Calculated properties

Q: What does revPBE+D3 give for the (11-20) surface of Cd2Zn3S4Te (space group R3m) (6.1 Å film)?
A: The ionization potential is 5.4 eV.

Task: estimate the HSE06@PBE result for the (0001) surface of SnO2 (space group P3121) (6.4 Å film).
Answer: ionization potential 9.4 eV
Experimentally, SnO2 (P42/mnm) has an ionisation energy of 7.9 eV.

Q: What does PBE give for the (0001) surface of SiGe (space group P-6m2) (12.9 Å film, hydrogen-capped)?
A: The ionization potential is 4.3 eV.

Q: What does HSE06 give for a sheet of Bi2Te2Se?
A: The ionization potential is 5.8 eV.

Q: What does LDA give for the (110) surface of NaAgCl2 (space group P4/mmm) (11.0 Å film)?
A: The ionization potential is 5.3 eV.

Task: estimate the HSE06@PBE result for the (010) surface of AlGa3N4 (space group #8) (6.4 Å film).
Answer: ionization potential 6.8 eV

Task: estimate the HSE06@PBE result for the (110) surface of GaAlInAs3 (space group #20) (11.0 Å film).
Answer: ionization potential 4.8 eV

Task: estimate the HSE06@PBE result for a sheet of MoSSe (space group #8) (2 layers).
Answer: ionization potential 5.4 eV

Q: What does r2SCAN give for the (11-20) surface of Si2CGe (space group R3m) (3.4 Å film)?
A: The ionization potential is 5.0 eV.

Q: What does PBE+D3(BJ) give for a sheet of Sb4SeTe5 (space group #10) (1 layer)?
A: The ionization potential is 4.9 eV.

Q: What does PBEsol+D3(BJ) give for the (11-20) surface of ZnMgSSe (space group #156) (8.1 Å film)?
A: The ionization potential is 6.2 eV.

Task: estimate the TPSS result for the (110) surface of zinc-blende HgSe (8.9 Å film).
Answer: ionization potential 5.4 eV
In the lab, HgSe (F-43m) shows an ionisation energy of 5.8 eV (photoelectric threshold).

Q: What does LDA give for the (001) surface of monoclinic ZrO2 (5.2 Å film)?
A: The ionization potential is 7.4 eV.

Task: estimate the HSE06@PBE result for the (100) surface of In2GaP3 (space group Imm2) (6.1 Å film).
Answer: ionization potential 5.7 eV

Q: What does revPBE give for the (001) surface of PtFeSi2 (space group #4) (4.7 Å film) (remark: doubtful)?
A: The ionization potential is 4.9 eV.

Task: estimate the PBEsol result for a (11-20) film of GaAlAs2 (about 8 Å thick ({110} on the underlying cubic axes)).
Answer: ionization potential 5.2 eV